r²SCAN predicts that AgHg2GaS4 (I-42m, tetragonal) has an electronic permittivity of 7.98, an ionic permittivity of 9.64, a refractive index of 2.83, a birefringence of 0.001, a reflectance below the gap of 0.228 and an electronic polarisability of 31.7 Å³ per formula unit. HSE predicts that Sr2Ca2P2O (I4/mmm, tetragonal) has an electronic permittivity of 6.12, a refractive index of 2.47, a birefringence of 0.068, a reflectance below the gap of 0.180 and an electronic polarisability of 24.8 Å³ per formula unit. HSE gives V2MoO8 (Cm, monoclinic) an electronic permittivity of 5.13, a refractive index of 2.27, a birefringence of 0.518, a reflectance below the gap of 0.150 and an electronic polarisability of 19.7 Å³ per formula unit. r2SCAN+U and HSE06 predicts that MnScO3 (P21/c, monoclinic) has an electronic permittivity of 5.01, an ionic permittivity of 19.7, a refractive index of 2.24, a birefringence of 0.190, a reflectance below the gap of 0.146 and an electronic polarisability of 7.20 Å³ per formula unit.